First-principles data

crystal	symmetry	system	functional	theoretical electronic band gap [eV]
Zr2AuAg	I4/mmm	(100) surface, 8.5 Å film	HISS	0.00